DFT results

Crystal, Symmetry, Case, Functional, Result
yttrium hafnate (Y2Hf2O7), C2/m, "(010) face, 14.1 Å thick", PBEsol, average nearest-neighbor distance 2.003 Å; height difference between the highest and lowest nuclei in the film 12.90 Å; minimum atomic pair distance r_min 1.926 Å
B2 FeCo (110) surface, -, 7.9 Å thick, PBEsol, average nearest-neighbor distance 2.381 Å; height difference between the highest and lowest nuclei in the film 5.985 Å; minimum atomic pair distance r_min 2.333 Å
VNbO5 (010) surface, Cm, 7.4 Å thick, PBEsol, average nearest-neighbor distance 1.725 Å; height difference between the highest and lowest nuclei in the film 6.319 Å; minimum atomic pair distance r_min 1.600 Å
LiAsSe2 (110) surface, C2/m, 16.2 Å thick, PBEsol, average nearest-neighbor distance 2.469 Å; height difference between the highest and lowest nuclei in the film 13.92 Å; minimum atomic pair distance r_min 2.337 Å
wurtzite aluminium phosphide (10-10) surface, P6_3mc, 10.0 Å thick, r2SCAN, average nearest-neighbor distance 2.315 Å; height difference between the highest and lowest nuclei in the film 8.161 Å; minimum atomic pair distance r_min 2.242 Å
calcium fluoride (CaF2), -, "thin film exposing the (111) face, about 13 Å thick, with bromine in place of the outermost fluorine", PBE, average nearest-neighbor distance 2.469 Å; z_max − z_min of the atomic positions 13.13 Å; substituent–host nearest-neighbor distance in the film 2.854 Å
rocksalt titanium mononitride (001) surface, -, 4.2 Å thick, PBE, average nearest-neighbor distance 2.068 Å; height difference between the highest and lowest nuclei in the film 2.210 Å; minimum atomic pair distance r_min 2.068 Å
ScIn2AlN4, Cm, "(010) surface, 8.5 Å film", r2SCAN, average nearest-neighbor distance 1.968 Å; height difference between the highest and lowest nuclei in the film 7.124 Å; minimum atomic pair distance r_min 1.800 Å
FeSi-type SnRh (001) surface, -, 5.1 Å thick, LDA, average nearest-neighbor distance 2.604 Å; height difference between the highest and lowest nuclei in the film 3.417 Å; minimum atomic pair distance r_min 2.567 Å
HgK4P2 (11-20) surface, R-3m, 11.2 Å thick, PBEsol, average nearest-neighbor distance 2.831 Å; height difference between the highest and lowest nuclei in the film 8.527 Å; minimum atomic pair distance r_min 2.386 Å
rock-salt HfC, Fm-3m, "(001) surface, 6.9 Å film", PBEsol, average nearest-neighbor distance 2.262 Å; height difference between the highest and lowest nuclei in the film 4.600 Å; minimum atomic pair distance r_min 2.224 Å
Rh3Hf (111) surface, Pm-3m, 6.7 Å thick, r2SCAN, average nearest-neighbor distance 2.708 Å; height difference between the highest and lowest nuclei in the film 4.399 Å; minimum atomic pair distance r_min 2.694 Å
CV2, P-3m1, "(11-20) surface, 5.7 Å film", PBEsol, average nearest-neighbor distance 1.965 Å; height difference between the highest and lowest nuclei in the film 4.402 Å; minimum atomic pair distance r_min 1.938 Å
D0a Ni3Nb (100) surface, -, 6.4 Å thick, PBE, average nearest-neighbor distance 2.511 Å; height difference between the highest and lowest nuclei in the film 4.224 Å; minimum atomic pair distance r_min 2.451 Å
AlNaSi (100) surface, P4/nmm, 8.2 Å thick, PBEsol, average nearest-neighbor distance 2.688 Å; height difference between the highest and lowest nuclei in the film 6.182 Å; minimum atomic pair distance r_min 2.433 Å
ordered PdGe0.5Si0.5 (100) surface, Pmma, 7.3 Å thick, PBE, average nearest-neighbor distance 2.505 Å; height difference between the highest and lowest nuclei in the film 5.203 Å; minimum atomic pair distance r_min 2.463 Å